Calculated properties

According to HSE, Y_Mg⁰ in ZnCuPtY₃Mg₃ [P3, #143] (27-atom cell, chemical potentials of the pure elements) (remark: doubtful: it includes the strain energy of another functional's geometry) has an energy of formation of 0.6 eV.

At the r²SCAN level, V_P⁰ in Fr₂GeP₂ [Ibam, #72] (30-atom cell, chemical potentials of the pure elements) shows an energy of formation of 1.8 eV.

According to r²SCAN, V_Zr⁰ (site 2 of 3) in Al₂CrZr₃C₂ [P3m1, #156] (32-atom cell, chemical potentials of the pure elements) has an energy of formation of 4.9 eV.

According to r²SCAN, V_Co⁰ in Ni₅Pt₅Co₂ [C2/m, #12] (36-atom cell, chemical potentials of the pure elements) has an energy of formation of 1.4 eV.

According to rMS-RPBEl, Arᵢ⁰ in AgAuCa₆ [I4/mmm, #139] (32-atom cell, chemical potentials of the pure elements) (remark: doubtful: it includes the strain energy of another functional's geometry) has an energy of formation of 3.1 eV.

According to r²SCAN, V_Ba⁰ in PtMgBa₂O₆ [Fm3̄m, #225] (30-atom cell, chemical potentials of the pure elements) has an energy of formation of 9.5 eV.

According to HSE, V_Mg⁰ (6-fold site) in Bi₄Mg₅Sr [P3̄m1, #164] (40-atom cell, chemical potentials of the pure elements) (remark: doubtful: it includes the strain energy of another functional's geometry) has an energy of formation of 1.8 eV.

At the MACE-MPA-0 (machine-learned potential) level, a neutral Hf vacancy (site 1 of 2) in Hf2Ta5MoC6 [P1] (28-atom cell, from the pure elements) shows an energy of formation of 4.3 eV.

According to r2SCAN+rVV10, V_O⁰ (site 7 of 9) in Nb₂TaK₃O₉ [Pm, #6] (30-atom cell, chemical potentials of the pure elements) has an energy of formation of 5.9 eV.

At the GGA-PBEsol level, Cdᵢ⁰ in Cd₂RaP₂ [I4/mmm, #139] (25-atom cell, chemical potentials of the pure elements) shows an energy of formation of 3.8 eV.

According to optB88-vdW, a neutral Al interstitial in HfPdSi [Pnma] (24-atom cell, from the pure elements) (remark: doubtful: it includes the strain energy of another functional's geometry) has an energy of formation of 5.2 eV.

According to PET-OMat-S (machine-learned potential), V_W⁰ (next to 2 Mo, 4 Ta and 2 W) in Mo₂W₃Ta₂ [C2/m, #12] (28-atom cell, chemical potentials of the pure elements) has an energy of formation of 3.6 eV.